the gas-phase ion-pair formation e⁻ + ZnEt(NiPr2) → ZnEt⁻ + NiPr2⁺ (rearranged) + e⁻ was studied in ωB97M-V//ωB97X-D3(BJ) (remark: not checked against measurements), where its thermochemical threshold at 0 K equals 7.38 eV.

Within scalar-relativistic CCSD(T), an isolated pair of neutral Ge and Sr atoms (lowest electronic state found, relative to the separate atoms) (remark: not checked against measurements) is found to have an interaction energy at a separation of 2.6 Å of -0.803 eV.

Within r2SCAN-D4//ωB97X-D3(BJ), the gas-phase dissociative electron attachment e⁻ + HfCp2F → HfCpF⁻ + Cp (remark: not checked against measurements) is found to have a thermochemical threshold at 0 K of 3.94 eV.

Within RPBE on r2SCAN geometries, Mo migration by the vacancy mechanism in NiAl (Pm-3m) (on Al's site, paired with a vacancy of Al) (remark: the same calculation in r2SCAN missed its lab check) is found to have an activation energy of diffusion at a fixed vacancy concentration of 1.77 eV.

HI adsorbed on RhSi(011) (MnP type, b < a < c setting) with Si termination was studied in optB88-vdW//rev-vdW-DF2 (remark: the same calculation in rev-vdW-DF2 missed its lab check on binding energies; some starts fell apart, so it may be short-lived), where its ΔG_ads (harmonic approximation, 200 °C, 10 Pa) equals 0.57 eV, its ΔG_ads (harmonic approximation, 300 °C, 10 Pa) equals 0.78 eV and its ΔG_ads (harmonic approximation, 400 °C, 10 Pa) equals 0.99 eV.

Within DFT (LDA), wurtzite AlN with Zn on 16.7% of the cation sites and Zr on 16.7% of the cation sites ((0001) film at +1% biaxial strain, one quasi-random Al32Zn8Zr8N48 cell) (remark: the same calculation in HSE06 missed its lab check) is found to have a calculated energy band gap (counting any defect levels) of 1.75 eV.

Within DFT-r2SCAN, a Zn atom (neighbours O at 1.90, 1.96 and 1.99 Å; H at 1.63 Å; nearest metal Ga at 2.95 Å; 1.63 Å from the defect) at an O vacancy holding one H (charge +1; as H on metal; the missing O was bonded to 3 In and 1 Zn; nearest metals Zn at 1.8 Å, In at 2.2 Å, In at 2.3 Å, In at 2.5 Å and Zn at 3.0 Å) in amorphous form of InGaZnO4 (remark: such values missed their lab check; a learned potential made the glass) is found to have a ⁶⁷Zn NQCC (C_Q) of -14.0 MHz and a ηQ of 0.58.

Be and Zr co-doped wurtzite AlN (8.33% and 8.33% of cation sites, respectively) (stress-free, one quasi-random Al40Be4Zr4N48 cell, single domain) was studied in r2SCAN+rVV10, where its frozen-ion piezoelectric constant e33 equals -0.49 C/m2, its internal-strain part of the piezoelectric stress constant e33 equals 2.38 C/m2 and its clamped-ion C33 equals 442 GPa.